A-type lanthanum oxide, silver replacing lanthanum / HSE06 (remark: a further charge may be stable) / highest stable charge state: 2 e / lowest stable charge state: -4 e
4H-silicon carbide, aluminum interstitial / r2SCAN with HSE06 band edges (remark: a lower state may be missing; a further charge may be stable) / highest stable charge state: 3 e / lowest stable charge state: 1 e